Computed values

Sr4Mn4SnGe3 (No. 107) | PET-OMat-S (machine-learned potential) (remark: not the ground state; doubtful: the cell and its end members may not have kept one structure) | energy of mixing ΔE_mix (reference states: SrMnSn and SrMnGe, both in space group P4/nmm): 33.47 meV per atom